Calculated properties

r2SCAN on HSE06 geometries predicts that Fe_Ga in GaN (charge 0, spin 5/2, about C3v symmetry, nucleus: N with 3 Ga at 1.94 to 1.95 Å and 1 Fe at 1.96 Å, 1.96 Å from the atom with the most spin, mean of 3 alike) (remark: in a test radical the isotropic part was over 25% off the all-electron value) has a ¹⁴N Fermi contact hyperfine constant of 6.00 MHz and a ¹⁴N anisotropic hyperfine constant b (A∥ = a + 2b) of 1.05 MHz.

DFT-LDA gives Zn and Nb co-doped wurtzite GaN (4.17% and 2.08% of cation sites, respectively) (zero pressure, one Ga45Zn2NbN48 SQS, single-domain state) (remark: the same calculation in r2SCAN+rVV10 missed its lab check) a piezoelectric charge constant d33 of 3.0 pm/V, a piezoelectric charge constant d31 of -1.6 pm/V, a piezoelectric charge constant d15 of -3.4 pm/V and a piezoelectric strain coefficient d33,f of a laterally clamped film, along c of 2.20 pm/V.